Task: estimate the rVV10 result for the Va_Ta⁰ defect in Ta₂PdSe₆ [C2/m, #12] (27-atom cell).
Answer: electronic density of states near the Fermi level (within about 0.4 eV) 0.303 states/eV per atom

Task: estimate the PBEsol result for the Cr_V defect (next to 2 Ru and 6 V) in V₈Ru [I4/mmm, #139] (1 in 24).
Answer: electronic density of states near the Fermi level (within about 0.4 eV) 1.161 states/eV per atom

Q: What does EAM (force field) give for a Co₂PdNi₃(100) slab [C2/m, #12] (8.2 Å film)?
A: The specific surface energy is 1.70 J m-2.

Task: estimate the HSE06 result for an Y₃Te₂Se(110) slab [I4/mmm, #139] (8.9 Å film).
Answer: theoretical VBM–CBM gap 0.00 eV